Within r2SCAN+rVV10 with HSE06 band edges, R-3m Ba3As2O8(0001) on Pn-3m Cu2O(111) is found to have a valence band step from Cu$_{2}$O to Ba$_{3}$As$_{2}$O$_{8}$ of -2.69 eV and a conduction band step from Cu$_{2}$O to Ba$_{3}$As$_{2}$O$_{8}$ of 1.62 eV. Within r2SCAN+rVV10 with HSE06 band edges, I-42d CuBS2(101) on Ibam Ba2ZnBi2(010) is found to have a valence band step from Ba$_{2}$ZnBi$_{2}$ to CuBS$_{2}$ of -1.73 eV and a conduction band step from Ba$_{2}$ZnBi$_{2}$ to CuBS$_{2}$ of 0.970 eV. Within r2SCAN+rVV10 with HSE06 band edges, Pnma CaZrO3(100) on Fd-3m La2Zr2O7(110) is found to have a valence band step from La$_{2}$Zr$_{2}$O$_{7}$ to CaZrO$_{3}$ of -0.640 eV and a conduction band step from La$_{2}$Zr$_{2}$O$_{7}$ to CaZrO$_{3}$ of -0.554 eV. Within r2SCAN+rVV10 with HSE06 band edges, the Rb$_{2}$HgO$_{2}$(001)/SnO$_{2}$(110) heterojunction, coincidence cell 2 is found to have a valence band step from SnO$_{2}$ to Rb$_{2}$HgO$_{2}$ of 2.54 eV and a conduction band step from SnO$_{2}$ to Rb$_{2}$HgO$_{2}$ of 3.08 eV. the BaZrN$_{2}$(001)/tetragonal HfO$_{2}$(001) heterojunction was studied in r2SCAN+rVV10 with HSE06 band edges, where its valence band step from HfO$_{2}$ to BaZrN$_{2}$ equals 5.12 eV and its conduction band step from HfO$_{2}$ to BaZrN$_{2}$ equals 0.803 eV. the rhombohedral Ga$_{2}$O$_{3}$(0001)/hexagonal CdSe(0001)A heterojunction was studied in r2SCAN+rVV10 with HSE06 band edges, where its valence band step from CdSe to Ga$_{2}$O$_{3}$ equals -1.88 eV and its conduction band step from CdSe to Ga$_{2}$O$_{3}$ equals 1.29 eV. the HgCdO$_{2}$(100)/Cu$_{2}$HgSiSe$_{4}$(110) heterojunction was studied in r2SCAN+rVV10 with HSE06 band edges, where its valence band step from Cu$_{2}$HgSiSe$_{4}$ to HgCdO$_{2}$ equals -1.19 eV and its conduction band step from Cu$_{2}$HgSiSe$_{4}$ to HgCdO$_{2}$ equals -0.383 eV. R-3m MgAl2Se4(0001) on R-3m NaErS2(10-11), fit 2 was studied in r2SCAN+rVV10 with HSE06 band edges (remark: 4f levels left out), where its valence band step from NaErS$_{2}$ to MgAl$_{2}$Se$_{4}$ equals 0.344 eV and its conduction band step from NaErS$_{2}$ to MgAl$_{2}$Se$_{4}$ equals -0.836 eV.